Simulation summary

Task: estimate the r²SCAN result for CrCoNi2 in Pmmn, #59.
Answer: magnetization M 0.00 μB per atom

Q: What does r²SCAN give for Zn2InTeO6 in C2/c, #15?
A: The magnetization M is 0.00 μB per atom.

Task: estimate the r²SCAN+rVV10 result for C4H4CuN4O6 in Pmna, #53.
Answer: magnetization M 0.00 μB per atom

Q: What does r²SCAN+rVV10 give for CsCrP2Se2S5 in C2, #5?
A: The magnetization M is 0.00 μB per atom.

Q: What does r²SCAN+U+rVV10 give for CsMn2SbCl8 in R32, #155?
A: The magnetization M is 0.00 μB per atom.

Q: What does r²SCAN give for LiY2PtO6 in P2_1/c, #14?
A: The magnetization M is 0.00 μB per atom.

Task: estimate the r²SCAN+U result for Ba2MnSi2O7 in P4_2/mnm, #136.
Answer: magnetization M 0.00 μB per atom

Task: estimate the r²SCAN result for NaLiMnSe3 in P2_1/m, #11.
Answer: magnetization M 0.50 μB per atom

Task: estimate the r²SCAN result for SrFeIrP2 in I-4m2.
Answer: magnetization M 0.00 μB per atom

Q: What does r²SCAN give for MnNi4Pt in Cmmm?
A: The magnetization M is 1.16 μB per atom.

Q: What does r²SCAN+U give for ZnW2O6 in Cc, #9?
A: The magnetization M is 0.11 μB per atom.

Task: estimate the r²SCAN result for CaFeGe in P4/nmm.
Answer: magnetization M 0.00 μB per atom

Q: What does r²SCAN+U give for MgMn2(PO4)2F2 in P1, #1?
A: The magnetization M is 0.53 μB per atom.

Q: What does r²SCAN give for Ti6PdSn in Pm-3, #200?
A: The magnetization M is 0.06 μB per atom.

Task: estimate the r²SCAN result for SrNiHf2N4 in Cmcm, #63.
Answer: magnetization M 0.00 μB per atom

Q: What does r²SCAN+rVV10 give for C6H6CoN8O4 in C2/c, #15?
A: The magnetization M is 0.12 μB per atom.